harmonic transition-state theory on optB88-vdW//rev-vdW-DF2 gives the reaction Mo((CH3)3CN)Cl* → Mo((CH3)3CN)* + Cl* on Mo(110) (remark: the same calculation in rev-vdW-DF2 missed its lab check on barriers) a log₁₀ of the forward rate constant k_f (s⁻¹) at 200 °C of 8.8, a log₁₀ of the forward rate constant k_f (s⁻¹) at 300 °C of 9.4 and a log₁₀ of the forward rate constant k_f (s⁻¹) at 400 °C of 9.9.
harmonic transition-state theory on optB88-vdW//rev-vdW-DF2 predicts that splitting of Si(CH3)2* into co-products SiCH3* and CH3* on the (0001) face of ruthenium (remark: the same calculation in rev-vdW-DF2 missed its lab check on barriers) has a log₁₀ of the forward rate constant k_f (s⁻¹) at 200 °C of 10.5, a log₁₀ of the forward rate constant k_f (s⁻¹) at 300 °C of 10.9, a log₁₀ of the forward rate constant k_f (s⁻¹) at 400 °C of 11.2 and a base-10 logarithm of the per-site reverse rate constant in s⁻¹ at 300 °C and unit coverages of 6.4.
harmonic transition-state theory on optB88-vdW//rev-vdW-DF2 gives the reaction HCOOH* → CHOH* + O* on Rh(211) (remark: the same calculation in rev-vdW-DF2 missed its lab check on barriers) a log₁₀ of the forward rate constant k_f (s⁻¹) at 200 °C of 2.4, a log₁₀ of the forward rate constant k_f (s⁻¹) at 300 °C of 4.0, a log₁₀ of the forward rate constant k_f (s⁻¹) at 400 °C of 5.2, a base-10 logarithm of the per-site reverse rate constant in s⁻¹ at 300 °C and unit coverages of 3.5 and a common logarithm of the reaction probability per molecule striking the surface from the gas at 300 °C of -3.4.
harmonic transition-state theory on r2SCAN+rVV10//rev-vdW-DF2 gives CH3CH2CH(ads) → CH3CH2C(ads) + H(ads) on the Ir(211) surface (remark: the same calculation in rev-vdW-DF2 missed its lab check on barriers) a log₁₀ of the forward rate constant k_f (s⁻¹) at 200 °C of 11.8, a log₁₀ of the forward rate constant k_f (s⁻¹) at 300 °C of 12.0, a log₁₀ of the forward rate constant k_f (s⁻¹) at 400 °C of 12.2 and a base-10 logarithm of the per-site reverse rate constant in s⁻¹ at 300 °C and unit coverages of 5.1.